DFT results

## MgFe2O4 [P2/m], Ru substituting for Fe, 1 in 8
r2SCAN results
remark: doubtful: it includes the strain energy of another functional's geometry
substitution energy: 3.41 eV

## Ta4N5 [I4/m], iron dopant on a tantalum site, sublattice concentration 1/16
r2SCAN-L results
remark: doubtful: it includes the strain energy of another functional's geometry
substitution energy: 2.30 eV

## Hf2FeSi2 [C2/m], Al substituting for Si (next to 1 Fe, 7 Hf and 1 Si), 1 in 12
PBEsol results
substitution energy: 1.32 eV

## InSn3 [I4/mmm], silver dopant on an indium site, sublattice concentration 1/9
HSE06 results
substitution energy: 0.20 eV

## In2GaAsSb2 [I-4m2], zinc dopant on an indium site, sublattice concentration 1/10
r2SCAN+SOC results
remark: doubtful: it includes the strain energy of another functional's geometry
substitution energy: 0.50 eV

## CsAgTeS3 [P2_1/c], selenium dopant on a sulfur site (site 3 of 3), sublattice concentration 1/12
MACE-MPA-0 (machine-learned potential) results
substitution energy: 0.04 eV

## NbRh2Pt [P4/mmm], vanadium dopant on a niobium site, sublattice concentration 1/8
HSE06 results
substitution energy: 1.08 eV

## Hf2Ti2CN3 [P4/mmm], sulfur dopant on a carbon site, sublattice concentration 1/4
MACE-MPA-0 (machine-learned potential) results
substitution energy: 0.35 eV

## Sc3Ni2In4 [P-6], cadmium dopant on an indium site (11-fold site), sublattice concentration 1/12
HSE06 results
substitution energy: 0.20 eV

## TlSe-type InGaTe2 [I4/mcm], Sn substituting for In, 1 in 8
PBEsol results
remark: doubtful: the cell's symmetry or starting geometry may have kept it from a lower structure
substitution energy: 0.39 eV

## TeSe2, chlorine dopant on a selenium site in a sheet, sublattice concentration 1/24
r2SCAN results
remark: doubtful: it includes the strain energy of another functional's geometry
substitution energy: -0.24 eV

## V3Co [Pm-3n], aluminum dopant on a vanadium site, sublattice concentration 1/24
PET-MAD-S 1.6 (machine-learned potential) results
substitution energy: 0.18 eV

## Y6SbP2S3 [P-1], selenium dopant on a sulfur site (site 2 of 2), sublattice concentration 1/9
r2SCAN results
substitution energy: 0.37 eV

## CsCl-type RhIn [Pm-3m], lead dopant on an indium site, sublattice concentration 1/16
PBEsol results
substitution energy: 1.43 eV

## K2H2FeOF5 [C2/c], Cs substituting for K, 1 in 8
r2SCAN+rVV10 results
substitution energy: 0.07 eV

## Pd9Ag2Sn [P4/mmm], cadmium dopant on a tin site, sublattice concentration 1/4
PET-OMAD-S (machine-learned potential) results
substitution energy: 1.16 eV